DFT results

* HgCd4SeTe4 (No. 160): Stillinger-Weber (force field) lowest optical phonon at the zone centre (negative if imaginary) 28.29 cm⁻¹
* Ir2CuZn (P4mm): r²SCAN+rVV10 volume 13.3 Å³/atom
* CuGa2AsTe2 (No. 119): PET-MAD-S 1.6 (machine-learned potential) lowest optical phonon at the zone centre (negative if imaginary) 58.47 cm⁻¹, mean lattice thermal conductivity at 300 K 12.02 W/(m K), lattice thermal conductivity across the c axis at 300 K 13.55 W/(m K), lattice thermal conductivity along the c axis at 300 K 8.962 W/(m K), mean lattice thermal conductivity at 300 K with a single isotope of each element 12.36 W/(m K)
* SrGe2I6 (No. 12): SOGGA (remark: doubtful) hole mass (harmonic mean over directions) 0.841 m_e
* WTi2VC4 (No. 160): DFT-r2SCAN lattice constant a 3.033 Å, lattice constant c 29.75 Å, density 7.959 g/cm³, mean distance to the nearest neighbour 2.136 Å
* Ga2N (I41/amd): DFT-PBEsol volume 12.7 Å³/atom
* CrAs2 (C2/m): DFT-HSE06 density of states within about 0.2 eV of the Fermi level 0.124 states/eV per atom
* WPtMo2S8 (No. 187): r²SCAN+D3(BJ) density 6.272 g/cm³, mean distance to the nearest neighbour 2.411 Å, lattice constant a 3.209 Å, lattice constant c 24.56 Å, mean distance from the Pt site to its 6 nearest neighbours 2.409 Å
* Cd4ZnS3Se2 (No. 160): TM formation energy -0.58 eV/atom
* MnAu2 (No. 139): DFT-HSE06 volume 17.1 Å³/atom
* Lu2Ru3Pt (No. 166): vdW-DF (remark: doubtful: it includes the strain energy of another functional's geometry) formation energy -0.53 eV/atom
* VTa2 (No. 164), lattice fixed to that of VMo2: DFT-r2SCAN resistivity times mean free path, ρλ (in the basal plane) 5.115 10⁻¹⁶ Ω m², resistivity times mean free path, ρλ (along c) 4.404 10⁻¹⁶ Ω m²